DFT results

When SrAuSn (P-6m2) is calculated with PBEsol, the near-Fermi-level density of states (DOS, window half-width ≈ 0.4 eV) is 0.347 states/eV per atom.

When the (100) YFe2GeP surface (I4mm) (7.7-Å-thick slab) is calculated with r²SCAN (remark: doubtful), the electron work function is 4.10 eV.

We ran r²SCAN on the (100) Au8In surface (C2/m) (4.3-Å-thick slab) and found that its surface energy γ is 1.04 J/m².

When a neutral Sb vacancy (site 1 of 2) in Al8P5Sb3 (Amm2) (32-atom cell) is calculated with mTASK, the computed widest gap in the density of states around EF is 0.735 eV and the computed electronic gap between occupied and empty levels is 0.735 eV.

When the (11-20) Pd2NiAu surface (R-3m) (9.6-Å-thick slab) is calculated with HSE06 (remark: doubtful: the cells may be in different spin or electronic states, so their differences needn't come from the stated change), the near-Fermi-level density of states (DOS, window half-width ≈ 0.2 eV) is 0.285 states/eV per atom, the electron spin polarization in an energy window around EF is -17.78 % and the maximum local spin moment is 1.460 μ_B.

When In_{Si} (site 2 of 3) in ordered Sn0.1875Si0.3125Ge0.5 (I-4) (on 1 of 10 sublattice sites) is calculated with MACE-MPA-0 (machine-learned potential), the substitution energy E_sub is 0.25 eV.

When the (10-10) surface of HfPdAs (P-62m) (5.7 Å film) is calculated with rev-vdW-DF2, the electron work function is 3.97 eV.

We ran HSE06 on Nb_{Mg}^{0} in MgNbOsGa (F-43m) (32-atom simulation cell) and found that its computed electronic gap between occupied and empty levels is 0.000 eV.